At the MS-PBEl level, neutral interstitial hydrogen in PtNi6Ge in P-6m2, No. 187 (24-atom simulation cell) (remark: doubtful) shows a total magnetization of the cell of 9.211 Bohr magnetons. According to r2SCAN+rVV10, boron substituting for silicon (site 1 of 2) in two-layer pseudowollastonite (CaSiO3) in C2/c, No. 15 (on 1 of 6 sublattice sites) has a total magnetization of the cell of 1 Bohr magnetons and a maximum local spin moment of 0.328 Bohr magnetons. According to PBEsol+U+SOC, neutral antisite uranium on the manganese sublattice in Ba2UMnO6 in Fm-3m, No. 225 (40-atom simulation cell) (remark: doubtful: the moment doesn't fit the electron count, so bands are partly filled on this k-mesh) has a total magnetization of the cell of 17.81 Bohr magnetons, a maximum local spin moment of 4.084 Bohr magnetons and a maximum absolute local orbital moment of 1.066 Bohr magnetons. At the PBEsol level, cobalt substituting for manganese in Li2MnBr5 in Cm, No. 8 (on 1 of 4 sublattice sites) shows a total magnetization of the cell of 2 Bohr magnetons and a maximum local spin moment of 3.593 Bohr magnetons.